Simulation summary

tetragonal BeHgSiGeAs4 (I-4, No. 82), (3+3) SL by DFT-PBEsol -> E_form -0.05 eV/atom
tetragonal ordered NaSr0.5Ca0.5Sb (P-4m2, No. 115), (3+3) SL by DFT-PBEsol -> E_form -0.76 eV/atom
ZrTiGaC (Pm), 2 + 2 superlattice by DFT-r2SCAN -> D(E) averaged from about 0.4 eV below to about 0.4 eV above EF 0.408 states/eV per atom
tetragonal CoAu2Ni2 (I4mm, No. 107) by MACE-MPA-0 (machine-learned potential) -> V/N 13.9 Å^3/atom
T-YNbO4 by DFT-r2SCAN -> unit-cell parameter a 5.199 Å, lattice parameter c 10.98 Å, volumetric mass density 5.502 g/cm^3, ⟨dNN⟩ 1.952 Å, avg. distance from Nb to its 4 NNs 1.874 Å [lab value: a = 5.16, c = 10.91 Å (scheelite), density 5.7 g/cm³ (fergusonite, tetragonal, natural mineral)]
orthorhombic SrCaAg (Cmcm, No. 63) by DFT-PBEsol -> D(E) averaged from about 0.4 eV below to about 0.4 eV above EF 0.888 states/eV per atom
monoclinic Co8FeAg (P2/m, No. 10), (1+1) SL by DFT-r2SCAN -> V/N 11.6 Å^3/atom
rhombohedral CdTi2Si (R-3m, No. 166) by DFT-PBEsol -> V/N 18.0 Å^3/atom
monoclinic CsKCeI5Br (Cm, No. 8), (1+1) SL by MACE-MPA-0+D3(BJ) (machine-learned potential) -> E_form -1.71 eV/atom
GeAsSe (C2/m) by HSE06+D3(BJ) (remark: doubtful: it includes the strain energy of another functional's geometry) -> E_form -0.13 eV/atom
rhombohedral Ti3Ag3Pt2 (R-3m, No. 166), (2+2) SL by DFT-r2SCAN -> V/N 16.5 Å^3/atom
monoclinic Ta2Nb5V5 (P2/m, No. 10), (1+1) SL by DFT-r2SCAN -> volumetric mass density 9.253 g/cm^3, ⟨dNN⟩ 2.705 Å, unit-cell parameter a 5.595 Å, lattice constant b 4.397 Å, lattice parameter c 7.886 Å, lattice angle β of the conventional cell 90.67 °
orthorhombic ordered Zn0.5Hg0.5AsP (P222_1, No. 17), (2+2) SL by PET-OMAD-S (machine-learned potential) -> E_form 0.00 eV/atom
monoclinic HfTiTe3 (P2_1/m, No. 11) by HSE12 -> computed electronic band gap 0.00 eV
GaSe, two-dimensional crystal, bilayer, parallel stacking, Se over Se by r2SCAN+D4 -> VBM depth below vacuum 5.81 eV
tetragonal Ta8MnFeP2 (P422, No. 89), (1+1) SL by PBEsol+SOC -> D(E) averaged from about 0.4 eV below to about 0.4 eV above EF 0.877 states/eV per atom, maximum local spin moment 0.608 μ_B, maximum on-site orbital magnetic moment (absolute value) 0.047 μ_B
A15 V3Ga by DFT-r2SCAN -> D(E) averaged from about 0.4 eV below to about 0.4 eV above EF 1.395 states/eV per atom
Ru2CuAl3 (Cmmm) by LAK -> D(E) averaged from about 0.4 eV below to about 0.4 eV above EF 0.277 states/eV per atom
hexagonal YLuTa2N4 (P-6m2, No. 187), (2+2) SL by TM -> D(E) averaged from about 0.4 eV below to about 0.4 eV above EF 0.042 states/eV per atom
Ti2PSe2, sheet, two layers, parallel, Se over Ti by HSE06+D3(BJ) -> E_vac − EF 5.35 eV
orthorhombic ordered Ba0.5Sr0.5Ir (Pmc2_1, No. 26) by DFT-PBEsol -> V/N 28.3 Å^3/atom
Hf2RhAu3 (P4mm) by PET-OMat-S (machine-learned potential) -> V/N 18.0 Å^3/atom
Ni2AsSe2, two-dimensional crystal, 180°-twisted bilayer, Se-on-As stacking by DFT (LDA) -> E_vac − EF 5.39 eV
alpha-AgGaO2 (R-3m) by DFT-r2SCAN -> E_form -1.42 eV/atom
monoclinic ordered IrSnSe0.5S0.5 (Pc, No. 7), (2+2) SL by r2SCAN+SOC -> effective mass of electrons 1.64 m_0
InAl2NAsP (Pm), 1 + 1 superlattice by optB88-vdW (remark: doubtful: it includes the strain energy of another functional's geometry) -> E_form -0.48 eV/atom
Ga2SbAs (P3m1), 1 + 1 superlattice by DFT-PBEsol -> computed electronic band gap 0.00 eV [lab value: GaAs0.5Sb0.5 (alloy, F-43m): band gap 0.81 eV]
Hf3Zr3Ru4Ir2 (Pmma), 2 + 2 superlattice by v2-sregTM -> D(E) averaged from about 0.4 eV below to about 0.4 eV above EF 0.505 states/eV per atom
orthorhombic ordered Mo0.5W0.5Co4Pt (Pmn2_1, No. 31), (2+2) SL by r2SCAN+rVV10 (remark: doubtful) -> D(E) averaged from about 0.4 eV below to about 0.4 eV above EF 0.927 states/eV per atom, spin polarization near the Fermi level -47.68 %, maximum local spin moment 1.881 μ_B
tetragonal SrPt3C (P4mm, No. 99) by revTPSS -> D(E) averaged from about 0.4 eV below to about 0.4 eV above EF 0.218 states/eV per atom
tetragonal YAuCd (P4/mmm, No. 123) by PET-OMat-S (machine-learned potential) -> E_form -0.57 eV/atom
rhombohedral CsGdSe2 (R-3m, No. 166) by DFT-HSE06 -> computed electronic band gap 2.33 eV